{"formula": "CdZr2Al", "sg": "P4/mmm", "xc": "LDA (VWN)", "electronic density of states near the Fermi level (within about 0.2 eV) [states/eV per atom]": 0.693, "average electron speed at the Fermi level [10⁵ m/s]": 3.742}
{"formula": "cubic Sr₂HfAlO₆ (strontium hafnium aluminum oxide)", "sg": "Fm-3m", "xc": "r2SCAN", "electronic density of states near the Fermi level (within about 0.2 eV) [states/eV per atom]": 0.469}
{"formula": "L12 FePd₃", "case": "pressure: 10 GPa", "xc": "r2SCAN+rVV10", "electronic density of states near the Fermi level (within about 0.2 eV) [states/eV per atom]": 0.592, "average electron speed at the Fermi level [10⁵ m/s]": 4.017, "spin polarization near the Fermi level [%]": -46.79, "largest atomic spin magnetic moment [μ_B]": 3.458, "expt.": "FePd3 (ordered, Pm-3m) at ambient pressure: ordered moment 3.1 μB (for Fe)"}
{"formula": "rhombohedral TiAlH₆ (titanium aluminum hydride)", "sg": "R-3", "xc": "r2SCAN", "remark": "doubtful: it relaxed to a cell whose proportions differ from the given one's by over 8%", "electronic density of states near the Fermi level (within about 0.2 eV) [states/eV per atom]": 0.474, "G_VRH [GPa]": 24.40, "Hill Young's modulus EH [GPa]": 59.90, "elastic stiffness constant C11 [GPa]": 54.76, "elastic stiffness constant C12 [GPa]": 6.32, "elastic stiffness constant C13 [GPa]": 33.31}
{"formula": "Hf3Ru2Fe", "sg": "P4/mmm", "xc": "r2SCAN+rVV10", "electronic density of states near the Fermi level (within about 0.2 eV) [states/eV per atom]": 0.267, "spin polarization near the Fermi level [%]": 24.10, "largest atomic spin magnetic moment [μ_B]": 1.065}
{"formula": "orthorhombic Mg-Rh-Pt-Au compound MgRhPtAu", "sg": "Pmmm", "xc": "LDA", "electronic density of states near the Fermi level (within about 0.2 eV) [states/eV per atom]": 1.006, "average electron speed at the Fermi level [10⁵ m/s]": 3.577}
{"formula": "trigonal HfSe₃TeZr", "sg": "P3m1", "xc": "LDA", "electronic density of states near the Fermi level (within about 0.2 eV) [states/eV per atom]": 0.218}
{"formula": "tetragonal Ta-Pt-Ag compound TaPt₂Ag", "sg": "I4/mmm", "xc": "LAK", "electronic density of states near the Fermi level (within about 0.2 eV) [states/eV per atom]": 0.597, "average electron speed at the Fermi level [10⁵ m/s]": 2.083}
{"formula": "trigonal BaSrPd₂As₂ (barium strontium palladium arsenide)", "sg": "P-3m1", "xc": "r2SCAN", "electronic density of states near the Fermi level (within about 0.2 eV) [states/eV per atom]": 0.674, "direction-averaged Drude plasma frequency [eV]": 4.421, "Drude plasma frequency for light polarized in the basal plane [eV]": 5.366, "intraband plasma frequency ωp (E ∥ c) [eV]": 1.027, "product of resistivity and electron mean free path, averaged over directions [10⁻¹⁶ Ω m²]": 17.50, "bulk resistivity × MFP, basal plane [10⁻¹⁶ Ω m²]": 12.64}
{"formula": "Ti2NbSb", "sg": "Ama2", "xc": "LAK", "electronic density of states near the Fermi level (within about 0.2 eV) [states/eV per atom]": 1.255}
{"formula": "tetragonal Ta-Pd compound TaPd", "sg": "P4/nmm", "case": "-0.8% uniaxial deformation along [100]", "xc": "SCAN", "electronic density of states near the Fermi level (within about 0.2 eV) [states/eV per atom]": 0.495, "average electron speed at the Fermi level [10⁵ m/s]": 4.976, "E_strain [meV atom⁻¹]": 0.363, "σ (uniaxial, tension positive) [GPa]": -0.739}
{"formula": "tetragonal W-Al compound WAl", "sg": "P4/mmm", "xc": "HSEsol", "electronic density of states near the Fermi level (within about 0.2 eV) [states/eV per atom]": 0.437, "average electron speed at the Fermi level [10⁵ m/s]": 8.822}
{"formula": "tetragonal CSi₅", "sg": "I-4m2", "case": "+2.25% biaxial strain parallel to (001), zero out-of-plane strain", "xc": "r2SCAN+D3(BJ)", "electronic density of states near the Fermi level (within about 0.2 eV) [states/eV per atom]": 0.024}
{"formula": "HfZr3Cu2", "sg": "P4mm", "xc": "r2SCAN+SOC", "electronic density of states near the Fermi level (within about 0.2 eV) [states/eV per atom]": 0.531}
{"formula": "trigonal DyFe₂O₆ (dysprosium iron oxide)", "sg": "P-31m", "xc": "PBEsol+SOC", "electronic density of states near the Fermi level (within about 0.2 eV) [states/eV per atom]": 1.390, "largest atomic spin magnetic moment [μ_B]": 4.756, "largest absolute orbital contribution to an atom's magnetic moment [μ_B]": 2.534}
{"formula": "orthorhombic Ta-Nb-Ru compound TaNbRu", "sg": "Fmmm", "xc": "TM", "electronic density of states near the Fermi level (within about 0.2 eV) [states/eV per atom]": 0.992}
{"formula": "trigonal Pd-Cd compound Pd₂Cd₃", "sg": "P-3m1", "xc": "PBEsol", "electronic density of states near the Fermi level (within about 0.2 eV) [states/eV per atom]": 0.380}
{"formula": "tetragonal La-Lu-Cu compound LaLu₂Cu", "sg": "P4mm", "xc": "r2SCAN", "electronic density of states near the Fermi level (within about 0.2 eV) [states/eV per atom]": 1.386, "average electron speed at the Fermi level [10⁵ m/s]": 2.455}
{"formula": "α-VIr", "sg": "Cmmm", "case": "-2.4% uniaxial strain along [010]", "xc": "MS2", "electronic density of states near the Fermi level (within about 0.2 eV) [states/eV per atom]": 0.510, "average electron speed at the Fermi level [10⁵ m/s]": 3.051}
{"formula": "tetragonal SrCuRuGe₂ (strontium copper ruthenium germanide)", "sg": "I-4m2", "xc": "GAM", "electronic density of states near the Fermi level (within about 0.2 eV) [states/eV per atom]": 0.692}
{"formula": "MgZrNi2", "sg": "Fm-3m", "xc": "SCAN", "electronic density of states near the Fermi level (within about 0.2 eV) [states/eV per atom]": 0.666, "average electron speed at the Fermi level [10⁵ m/s]": 5.002}
{"formula": "trigonal Rh-In-Sn compound Rh₂In₂Sn", "sg": "P-3m1", "case": "+3% equibiaxial strain in (0001)", "xc": "mBEEF", "electronic density of states near the Fermi level (within about 0.2 eV) [states/eV per atom]": 0.461, "E_strain [meV atom⁻¹]": 28.05, "mean in-plane normal stress in the tension-positive convention [GPa]": 7.572}
{"formula": "BaAg2InSn", "sg": "Imm2", "xc": "HSE06", "electronic density of states near the Fermi level (within about 0.2 eV) [states/eV per atom]": 0.353}
{"formula": "rhombohedral TiTaC (titanium tantalum carbide)", "sg": "R3m", "xc": "LDA", "electronic density of states near the Fermi level (within about 0.2 eV) [states/eV per atom]": 0.669, "average electron speed at the Fermi level [10⁵ m/s]": 3.620}